Simulation summary

[PBE0-D3(BJ)] the gas-phase reaction Si(OMe)3(OiPr) → SiH(OMe)3 + Me2CO (remark: not checked against measurements): reaction enthalpy change, ΔH_rxn (298 K) = 171.3 kJ/mol, reaction entropy at 298 K and 1 bar = 193 J/(mol K)
[CCSD(T)//ωB97X-D3(BJ)] insertion InCl3(g) + SiH2(g) → In(SiH2Cl)Cl2(g): enthalpy change from reactants to products at 298 K = -245.8 kJ/mol
[ωB97M(2)//PBE0-D3(BJ)] gas-phase reaction CH3CHNC(CH3)NC(CH2)CH3 → CH3CHNC(CH3)NH + CH2CCH2 (remark: not checked against measurements): molar enthalpy of reaction at 298 K = 141.0 kJ/mol
[PBE0-D3(BJ)] the gas-phase reaction Ir(C5Me5)(CO)2 + NH3 → Ir(NH2)(CO)2 + C5Me5H (remark: not checked against measurements): reaction enthalpy change, ΔH_rxn (298 K) = 164.3 kJ/mol, reaction entropy at 298 K and 1 bar = 37 J/(mol K)
[ωB97M-V//PBE0-D3(BJ)] gas-phase reaction Si(NMe2)3(OiPr) → SiH(NMe2)3 + Me2CO (remark: not checked against measurements): reaction enthalpy change, ΔH_rxn (298 K) = 173.0 kJ/mol, ΔG_rxn at 298 K and 1 bar = 115 kJ/mol, ΔG_rxn at 500 K and 1 bar = 75 kJ/mol, ΔG_rxn at 700 K and 1 bar = 36 kJ/mol
[PBE0-D3(BJ)] gas-phase reaction In(OEt)3 + H2S → In(OEt)2(SH) + EtOH (remark: not checked against measurements): reaction enthalpy change, ΔH_rxn (298 K) = -67.4 kJ/mol, reaction entropy at 298 K and 1 bar = 22 J/(mol K)
[PBE0-D3(BJ)//ωB97X-D3(BJ)] gas-phase abstraction from Nb(CH3O)5 by atomic hydrogen to form Nb(CH3O)4(HCHO) and H2 (remark: the same calculation in ωB97M-V missed its lab check on transition metals' reaction enthalpies): enthalpy change from reactants to products at 298 K = -45.4 kJ/mol
[PBE0-D3(BJ)//ωB97X-D3(BJ)] abstraction RhCl(PF3)2(g) + CH3(g) → Rh(PF3)2(g) + CH3Cl(g) (remark: the same calculation in ωB97M-V missed its lab check on transition metals' reaction enthalpies): enthalpy change from reactants to products at 298 K = 2.5 kJ/mol
[ωB97M-V//PBE0-D3(BJ)] gas-phase reaction SnH3Ph → SnH2 + C6H6 (remark: not checked against measurements): reaction enthalpy change, ΔH_rxn (298 K) = 54.5 kJ/mol, ΔG_rxn at 298 K and 1 bar = 19 kJ/mol, ΔG_rxn at 500 K and 1 bar = -5 kJ/mol, ΔG_rxn at 700 K and 1 bar = -29 kJ/mol
[CCSD(T)//PBE0-D3(BJ)] gas-phase reaction cyclo[CH(SiI3)CHCHCHCH] → cyclo[C(SiI2)CHCHCHCH] + HI (remark: not checked against measurements): molar enthalpy of reaction at 298 K = 262.0 kJ/mol
[PW6B95-D3(BJ)//ωB97X-D3(BJ)] SiCl4 + AlH3 → SiHCl3 + AlH2Cl (gas-phase ligand exchange) (remark: not checked against measurements): enthalpy change from reactants to products at 298 K = -77.0 kJ/mol
[ωB97M-V//ωB97X-D3(BJ)] gas-phase addition pathway from MoOCl4 + NH3 to Mo(NH2)(OH)Cl4 (remark: not checked against measurements): enthalpy change from reactants to products at 298 K = 78.4 kJ/mol, reaction Gibbs energy Δ_rG at 100 °C and 1 bar = 130.3 kJ/mol, reaction Gibbs energy Δ_rG at 200 °C and 1 bar = 144.1 kJ/mol, reaction Gibbs energy Δ_rG at 300 °C and 1 bar = 157.7 kJ/mol, reaction Gibbs energy Δ_rG at 400 °C and 1 bar = 171.0 kJ/mol